* missing O atom with 2 H atoms added, near the boundary of amorphous Al2O3 on amorphous InGaZnO4, 6.6 Å into the amorphous InGaZnO4 from interface 2: r2SCAN (remark: one site in one model; shallow levels aren't counted; the passivant doesn't stay bonded at the defect; a nearby site is lower; a lower state of another sort isn't counted) q for E_VBM ≤ EF ≤ E_CBM in a-InGaZnO4 4 e
* near-interface Al_Ga in a-SiO2/a-InGaZnO4 (model 2), 2.3 Å into the amorphous InGaZnO4 from interface 1: TASK (remark: one site in one model; shallow levels aren't counted) q for E_VBM ≤ EF ≤ E_CBM in a-InGaZnO4 0.00 e